PBEsol (partly with r²SCAN force constants) + T-matrix and Boltzmann transport gives a Pt substitutional on Al (PtAl) in wurtzite AlN (P6₃mc, No. 186) (q = +1, S = 2/2, without phonon–carrier scattering, n_def = 1×10²⁰ cm⁻³) (remark: the same calculation in r2SCAN missed its lab check on dopants that give free carriers; leaves out scattering by the defect's spin or reorientation) an average defect scattering rate of 2 THz phonons from mass contrast alone of 11 ns⁻¹, an average defect scattering rate of 3 THz phonons from mass contrast alone of 270 ns⁻¹, an average defect scattering rate of 4 THz phonons from mass contrast alone of 380 ns⁻¹, an average defect scattering rate of 6 THz phonons from mass contrast alone of 70 ns⁻¹, an average defect scattering rate of 8 THz phonons from mass contrast alone of 65 ns⁻¹ and an average defect scattering rate of 12 THz phonons from mass contrast alone of 73 ns⁻¹.
HSE06 (partly with r²SCAN force constants) + T-matrix and Boltzmann transport predicts that Mn on Zn's site in ZnInGaO4 (R3m) (ordered model, charge +3, 2 unpaired electrons, no free-carrier scattering, 1e20 defects/cm³) (remark: the same calculation in r2SCAN missed its lab check on dopants that give free carriers; leaves out scattering by the defect's spin or reorientation; the real, disordered material conducts heat much less well) has an average defect scattering rate of 0.5 THz phonons from mass contrast alone of 0.00013 ns⁻¹, an average defect scattering rate of 1 THz phonons from mass contrast alone of 0.0022 ns⁻¹, an average defect scattering rate of 1.5 THz phonons from mass contrast alone of 0.013 ns⁻¹, an average defect scattering rate of 2 THz phonons from mass contrast alone of 0.047 ns⁻¹, an average defect scattering rate of 3 THz phonons from mass contrast alone of 0.55 ns⁻¹ and an average defect scattering rate of 4 THz phonons from mass contrast alone of 2.6 ns⁻¹.
HSE06 (partly with r²SCAN force constants) + T-matrix and Boltzmann transport predicts that a Cu substitutional on Si (CuSi) in β-CSi (q = -1, S = 2/2, without phonon–carrier scattering, n_def = 1×10²⁰ cm⁻³) (remark: the same calculation in r2SCAN missed its lab check on dopants that give free carriers; leaves out scattering by the defect's spin or reorientation; rough, as its electronic state depends on the k-points) has an average defect scattering rate of 2 THz phonons from mass contrast alone of 0.12 ns⁻¹, an average defect scattering rate of 3 THz phonons from mass contrast alone of 0.72 ns⁻¹, an average defect scattering rate of 4 THz phonons from mass contrast alone of 3.1 ns⁻¹, an average defect scattering rate of 6 THz phonons from mass contrast alone of 47 ns⁻¹, an average defect scattering rate of 8 THz phonons from mass contrast alone of 120 ns⁻¹ and an average defect scattering rate of 12 THz phonons from mass contrast alone of 46 ns⁻¹.